First-principles data

compound  symmetry  system  functional  remark  result
V6WMo  Amm2  Mn substituting for Mo, 1 in 4  DFT (r2SCAN)  -  density of states within about 0.4 eV of the Fermi level 1.199 states/eV per atom
intermetallic Pd3Ni3Ag2Sn4  P2/m, No. 10  neutral palladium vacancy defect (14-fold site), 24-atom simulation cell, with respect to the elemental phases  hybrid DFT (HSE06)  doubtful: it includes the strain energy of another functional's geometry  formation energy 1.26 eV